DFT results

A two-dimensional crystal of CdF2 (cadmium fluoride) was studied in DFT (LDA), where its E_vac − E_CBM equals 5.10 eV.

Within DFT-PBE, a sheet of ZrSn2S5Se (on the lattice of Sn2GeS5Se) is found to have an E_vac − E_CBM of 5.64 eV.

Within HSE06@PBE, a sheet of In2ClBr (+2% biaxial strain in its plane) (remark: doubtful) is found to have an E_vac − E_CBM of 2.42 eV.

A sheet of Mo3S5Se was studied in PW91 (remark: doubtful), where its E_vac − E_CBM equals 3.93 eV.

A two-dimensional crystal of GaS (gallium(II) sulfide) (uniaxial strain of -0.5% in the sheet plane, transverse to the shortest primitive vector) was studied in DFT-r2SCAN, where its E_vac − E_CBM equals 3.74 eV.

Within DFT-PBE, a two-dimensional crystal of Sn4Se4TeS3 is found to have an E_vac − E_CBM of 5.21 eV.

Within HSE06+D3(BJ), a two-dimensional crystal of Tl2Ga2SeSTe2 (remark: doubtful) is found to have an E_vac − E_CBM of 3.83 eV.

A two-dimensional crystal of NbWReS6 (biaxial in-plane strain ε = +3.6%) was studied in DFT-r2SCAN, where its E_vac − E_CBM equals 5.05 eV.

A two-dimensional crystal of In2TeSe was studied in DFT-PBE (remark: doubtful), where its E_vac − E_CBM equals 4.22 eV.

A two-dimensional crystal of In8Te2Se5S (uniaxially strained in-plane by +3%, normal to a shortest lattice vector, remaining dimensions unchanged) was studied in DFT-PBEsol, where its E_vac − E_CBM equals 4.49 eV.

Within HSE03, a two-dimensional crystal of Cr2F3Cl3 (remark: doubtful) is found to have an E_vac − E_CBM of 4.22 eV.

Within DFT-PBE, a two-dimensional crystal of Sb2Te3 (antimony telluride) (biaxial in-plane strain ε = -3%) is found to have an E_vac − E_CBM of 3.94 eV.

A sheet of GeSc2Se4 (+0.75% biaxial strain in its plane) was studied in DFT-HSE06 (remark: doubtful), where its E_vac − E_CBM equals 4.67 eV.

A two-dimensional crystal of CoBr2 (cobalt(II) bromide) (biaxial in-plane strain ε = +1.5%) was studied in DFT-PBE, where its E_vac − E_CBM equals 5.27 eV.

A two-dimensional crystal of InSbSeTe2 was studied in DFT-PBE (remark: doubtful), where its E_vac − E_CBM equals 4.80 eV.

A two-dimensional crystal of GeSe (germanium selenide) (biaxial in-plane strain ε = +1%) was studied in PBE+D3 (remark: doubtful), where its E_vac − E_CBM equals 2.92 eV.